{"formula": "hydroxylated bixbyite In2O3(111) with 3.4 bridging OH per nm²", "case": "etch step *In + *OH + HF(g) + NH3(g) → *In-F + H2O(g) + NH3(g) (HF turning OH into H2O, with NH3 as the proton's relay), simulation box with 1.78 nm² in-plane area", "xc": "HSE06-D3(BJ)//r2SCAN+rVV10", "remark": "not checked against measurements; a better way to the gas may need less; includes a rearrangement after desorption", "desorption energy of both gaseous products [eV]": 1.80}